Computed values

Within hybrid DFT (HSE06), a Ga vacancy with added 2 H near the interface of amorphous Al2O3 on amorphous InGaZnO4 (2.2 Å into the a-InGaZnO4 from interface 1) (remark: one site in one model; includes a wider rearrangement of the stack; not checked against measurements) is found to have a binding energy (positive if bound) relative to 2 separate atoms of interstitial H 4.7 Å into the amorphous InGaZnO4 (Fermi level at mid-gap of amorphous InGaZnO4) of -0.31 eV.